Computed values

crystal & space group & case & functional & remark & Fermi contact hyperfine parameter a of ¹¹⁵In [MHz] & ¹¹⁵In dipolar hyperfine coupling T (A∥ = A_iso + 2T) [MHz] \\
\hline
bixbyite indium sesquioxide & Ia-3 & tin–oxygen defect pair (Sn_In–O_i), charge 0, spin 1/2, on the In site with 6 O at a mean 2.19 Å, about C1 symmetry, nucleus: In with 6 O at 2.11 to 2.22 Å, 2.11 Å from the atom with the most spin & r2SCAN on HSE06 geometries & this charge is never the stable one; the isotropic part lacks core polarization & -63.8 & -1.72 \\